| Compound | Symmetry | Method | 11 component of the elastic stiffness tensor in Voigt notation [GPa] | 12 component of the elastic stiffness tensor in Voigt notation [GPa] | 13 component of the elastic stiffness tensor in Voigt notation [GPa] | 22 component of the elastic stiffness tensor in Voigt notation [GPa] | 23 component of the elastic stiffness tensor in Voigt notation [GPa] | 33 component of the elastic stiffness tensor in Voigt notation [GPa] |
|---|---|---|---|---|---|---|---|---|
| Sn1 Ti2 Zn5 | #55 | DFT (r2SCAN) | 199 | 51.5 | 73.9 | 200 | 74.9 | 188 |